[DD-PBE0 on HSE06 geometries] α-Al2O3 (R-3c), lanthanum on the aluminum site, charge +2, spin 1, about C1 symmetry, nucleus: Al with 6 O at 1.78 to 2.07 Å, 2.0 Å from the atom with the most spin, mean of 2 alike: aluminum-27 nuclear quadrupole coupling eQV_zz/h = 6.05 MHz, integrated spin magnetization in the atom's Voronoi volume = -0.008 electrons
[r2SCAN on HSE06 geometries] w-AlN, chlorine on the nitrogen site, charge -1, spin 1/2, about Cs symmetry, nucleus: Al with 3 N at 1.89 to 1.99 Å and 1 Cl at 2.31 Å, with the most spin: aluminum-27 nuclear quadrupole coupling eQV_zz/h = 6.34 MHz, integrated spin magnetization in the atom's Voronoi volume = 0.259 electrons